{"compound": "ScZrNiZn", "space_group": "F-43m", "method": "DFT-r2SCAN", "plasma frequency [eV]": 3.47, "Fermi-surface rms average of v_F [×10⁵ m/s]": 3.06, "ρ_0 × λ [×10⁻¹⁶ Ω m²]": 13.3}
{"compound": "HfNiGa4", "space_group": "Cmcm", "method": "DFT-r2SCAN", "plasma frequency [eV]": 3.78, "Fermi-surface rms average of v_F [×10⁵ m/s]": 5.11, "ρ_0 × λ [×10⁻¹⁶ Ω m²]": 20.3, "lowest plasma frequency ω_p [eV]": 3.34, "maximum plasma frequency [eV]": 4.00, "ρλ product along the best axis [×10⁻¹⁶ Ω m²]": 17.5}
{"compound": "WFe2Pt", "space_group": "I-4m2", "method": "DFT-r2SCAN", "plasma frequency [eV]": 3.89, "Fermi-surface rms average of v_F [×10⁵ m/s]": 3.65, "ρ_0 × λ [×10⁻¹⁶ Ω m²]": 13.2, "lowest plasma frequency ω_p [eV]": 3.20, "maximum plasma frequency [eV]": 4.19, "ρλ product along the best axis [×10⁻¹⁶ Ω m²]": 11.8}
{"compound": "SrNi2In", "space_group": "Pmma", "method": "DFT-r2SCAN", "plasma frequency [eV]": 4.04, "Fermi-surface rms average of v_F [×10⁵ m/s]": 4.08, "ρ_0 × λ [×10⁻¹⁶ Ω m²]": 13.5, "lowest plasma frequency ω_p [eV]": 3.38, "maximum plasma frequency [eV]": 4.43, "ρλ product along the best axis [×10⁻¹⁶ Ω m²]": 11.5}
{"compound": "V3NiIr2Ga2Al", "space_group": "Amm2", "method": "DFT-r2SCAN", "plasma frequency [eV]": 1.62, "Fermi-surface rms average of v_F [×10⁵ m/s]": 1.85, "ρ_0 × λ [×10⁻¹⁶ Ω m²]": 36.7, "lowest plasma frequency ω_p [eV]": 1.13, "maximum plasma frequency [eV]": 2.15, "ρλ product along the best axis [×10⁻¹⁶ Ω m²]": 23.3}
{"compound": "CoNi2", "space_group": "C2/m", "method": "DFT-r2SCAN", "plasma frequency [eV]": 6.50, "Fermi-surface rms average of v_F [×10⁵ m/s]": 4.54, "ρ_0 × λ [×10⁻¹⁶ Ω m²]": 7.28, "lowest plasma frequency ω_p [eV]": 6.20, "maximum plasma frequency [eV]": 6.84, "ρλ product along the best axis [×10⁻¹⁶ Ω m²]": 6.19}
{"compound": "LaCu2GeSi", "space_group": "I4mm", "method": "DFT-r2SCAN", "plasma frequency [eV]": 4.99, "Fermi-surface rms average of v_F [×10⁵ m/s]": 7.62, "ρ_0 × λ [×10⁻¹⁶ Ω m²]": 15.4, "lowest plasma frequency ω_p [eV]": 4.93, "maximum plasma frequency [eV]": 5.10, "ρλ product along the best axis [×10⁻¹⁶ Ω m²]": 13.5}
{"compound": "Cu2Zn8Al", "space_group": "C2/m", "method": "DFT-r2SCAN", "plasma frequency [eV]": 8.44, "Fermi-surface rms average of v_F [×10⁵ m/s]": 11.8, "ρ_0 × λ [×10⁻¹⁶ Ω m²]": 8.65, "lowest plasma frequency ω_p [eV]": 6.51, "maximum plasma frequency [eV]": 9.33, "ρλ product along the best axis [×10⁻¹⁶ Ω m²]": 7.09}
{"compound": "SrCa2LaPt", "space_group": "P4/mmm", "method": "DFT-r2SCAN", "plasma frequency [eV]": 2.69, "Fermi-surface rms average of v_F [×10⁵ m/s]": 4.40, "ρ_0 × λ [×10⁻¹⁶ Ω m²]": 30.2, "lowest plasma frequency ω_p [eV]": 2.36, "maximum plasma frequency [eV]": 3.26, "ρλ product along the best axis [×10⁻¹⁶ Ω m²]": 20.6}
{"compound": "Hf2MoAl", "space_group": "Fm-3m", "method": "DFT-r2SCAN", "plasma frequency [eV]": 3.65, "Fermi-surface rms average of v_F [×10⁵ m/s]": 4.01, "ρ_0 × λ [×10⁻¹⁶ Ω m²]": 15.9}
{"compound": "Sr3Ag8", "space_group": "Immm", "method": "DFT-r2SCAN", "plasma frequency [eV]": 4.51, "Fermi-surface rms average of v_F [×10⁵ m/s]": 7.54, "ρ_0 × λ [×10⁻¹⁶ Ω m²]": 19.4, "lowest plasma frequency ω_p [eV]": 3.73, "maximum plasma frequency [eV]": 4.99, "ρλ product along the best axis [×10⁻¹⁶ Ω m²]": 15.8}
{"compound": "Ca3Pd4Sn2", "space_group": "C2/m", "method": "DFT-r2SCAN", "plasma frequency [eV]": 4.09, "Fermi-surface rms average of v_F [×10⁵ m/s]": 6.13, "ρ_0 × λ [×10⁻¹⁶ Ω m²]": 19.5, "lowest plasma frequency ω_p [eV]": 2.09, "maximum plasma frequency [eV]": 5.72, "ρλ product along the best axis [×10⁻¹⁶ Ω m²]": 11.2}
{"compound": "Y2Pd6B", "space_group": "R-3m", "method": "DFT-r2SCAN", "plasma frequency [eV]": 3.28, "Fermi-surface rms average of v_F [×10⁵ m/s]": 5.18, "ρ_0 × λ [×10⁻¹⁶ Ω m²]": 25.0, "lowest plasma frequency ω_p [eV]": 3.13, "maximum plasma frequency [eV]": 3.58, "ρλ product along the best axis [×10⁻¹⁶ Ω m²]": 21.7}
{"compound": "Ta3Rh7", "space_group": "C2/m", "method": "DFT-r2SCAN", "plasma frequency [eV]": 3.81, "Fermi-surface rms average of v_F [×10⁵ m/s]": 3.54, "ρ_0 × λ [×10⁻¹⁶ Ω m²]": 13.4, "lowest plasma frequency ω_p [eV]": 2.96, "maximum plasma frequency [eV]": 4.22, "ρλ product along the best axis [×10⁻¹⁶ Ω m²]": 10.6}
{"compound": "MgZrRuRh", "space_group": "P4mm", "method": "DFT-r2SCAN", "plasma frequency [eV]": 4.97, "Fermi-surface rms average of v_F [×10⁵ m/s]": 5.95, "ρ_0 × λ [×10⁻¹⁶ Ω m²]": 12.6, "lowest plasma frequency ω_p [eV]": 4.84, "maximum plasma frequency [eV]": 5.23, "ρλ product along the best axis [×10⁻¹⁶ Ω m²]": 10.7}
{"compound": "La7Ru2Ge2", "space_group": "Imm2", "method": "DFT-r2SCAN", "plasma frequency [eV]": 1.58, "Fermi-surface rms average of v_F [×10⁵ m/s]": 1.88, "ρ_0 × λ [×10⁻¹⁶ Ω m²]": 40.0, "lowest plasma frequency ω_p [eV]": 0.97, "maximum plasma frequency [eV]": 2.10, "ρλ product along the best axis [×10⁻¹⁶ Ω m²]": 23.8}
{"compound": "Nb4GaB", "space_group": "P4/mcc", "method": "DFT-r2SCAN", "plasma frequency [eV]": 3.48, "Fermi-surface rms average of v_F [×10⁵ m/s]": 3.32, "ρ_0 × λ [×10⁻¹⁶ Ω m²]": 14.5, "lowest plasma frequency ω_p [eV]": 3.03, "maximum plasma frequency [eV]": 4.22, "ρλ product along the best axis [×10⁻¹⁶ Ω m²]": 10.1}
{"compound": "Sr5YSe6", "space_group": "C2/m", "method": "r2SCAN+rVV10", "plasma frequency [eV]": 2.59, "Fermi-surface rms average of v_F [×10⁵ m/s]": 5.82, "ρ_0 × λ [×10⁻¹⁶ Ω m²]": 43.5, "lowest plasma frequency ω_p [eV]": 2.43, "maximum plasma frequency [eV]": 2.83, "ρλ product along the best axis [×10⁻¹⁶ Ω m²]": 37.4}
{"compound": "La2Ir4CuAs3", "space_group": "P-4m2", "method": "DFT-r2SCAN", "plasma frequency [eV]": 2.92, "Fermi-surface rms average of v_F [×10⁵ m/s]": 4.35, "ρ_0 × λ [×10⁻¹⁶ Ω m²]": 26.2, "lowest plasma frequency ω_p [eV]": 1.94, "maximum plasma frequency [eV]": 3.30, "ρλ product along the best axis [×10⁻¹⁶ Ω m²]": 20.5}
{"compound": "Sc3VO", "space_group": "P4/mmm", "method": "DFT-r2SCAN", "plasma frequency [eV]": 1.38, "Fermi-surface rms average of v_F [×10⁵ m/s]": 1.68, "ρ_0 × λ [×10⁻¹⁶ Ω m²]": 49.0, "lowest plasma frequency ω_p [eV]": 1.36, "maximum plasma frequency [eV]": 1.39, "ρλ product along the best axis [×10⁻¹⁶ Ω m²]": 46.3}
{"compound": "La2Zn17", "space_group": "R-3m", "method": "DFT-r2SCAN", "plasma frequency [eV]": 4.02, "Fermi-surface rms average of v_F [×10⁵ m/s]": 6.98, "ρ_0 × λ [×10⁻¹⁶ Ω m²]": 22.1, "lowest plasma frequency ω_p [eV]": 3.97, "maximum plasma frequency [eV]": 4.11, "ρλ product along the best axis [×10⁻¹⁶ Ω m²]": 21.7}
{"compound": "FeRu4Ga3", "space_group": "I4/mmm", "method": "DFT-r2SCAN", "plasma frequency [eV]": 3.59, "Fermi-surface rms average of v_F [×10⁵ m/s]": 3.11, "ρ_0 × λ [×10⁻¹⁶ Ω m²]": 13.4, "lowest plasma frequency ω_p [eV]": 3.40, "maximum plasma frequency [eV]": 3.68, "ρλ product along the best axis [×10⁻¹⁶ Ω m²]": 12.6}
{"compound": "CaY2Cu2AgIn3", "space_group": "Amm2", "method": "DFT-r2SCAN", "plasma frequency [eV]": 3.84, "Fermi-surface rms average of v_F [×10⁵ m/s]": 4.79, "ρ_0 × λ [×10⁻¹⁶ Ω m²]": 17.5, "lowest plasma frequency ω_p [eV]": 2.96, "maximum plasma frequency [eV]": 5.12, "ρλ product along the best axis [×10⁻¹⁶ Ω m²]": 10.3}
{"compound": "ScMgAg4", "space_group": "Cmmm", "method": "DFT-r2SCAN", "plasma frequency [eV]": 5.26, "Fermi-surface rms average of v_F [×10⁵ m/s]": 6.15, "ρ_0 × λ [×10⁻¹⁶ Ω m²]": 11.6, "lowest plasma frequency ω_p [eV]": 5.10, "maximum plasma frequency [eV]": 5.47, "ρλ product along the best axis [×10⁻¹⁶ Ω m²]": 10.2}